{"compound": "rhombohedral W4CrCo6Si", "space_group": "R-3m", "method": "DFT (PBEsol)", "bulk modulus [GPa]": 317}
{"compound": "tetragonal MgCo2Be8Si", "space_group": "P-4m2", "method": "DFT (r2SCAN)", "bulk modulus [GPa]": 151}